At the r2SCAN-L level, Si-site Al in Rh₆LaSi₃Sb (space group P-6m2) (1 in 9) shows a density of states N(E) averaged over approximately EF ± 0.4 eV of 0.416 states/eV per atom.

According to PBEsol, V3S4 (space group C2/m) (remark: not the ground state) has a density of states N(E) averaged over approximately EF ± 0.2 eV of 0.541 states/eV per atom, a spin polarization near EF of 6.24 % and a largest local spin magnetic moment μ_spin of 1.389 μB.